* Cd5S4Se in I-4: GGA-PBEsol directionally averaged hole effective mass (harmonic mean) 0.243 m_0, arithmetic mean of the Voigt and Reuss shear moduli 17.17 GPa, VRH Young's modulus 46.97 GPa, C11 77.83 GPa, C12 47.28 GPa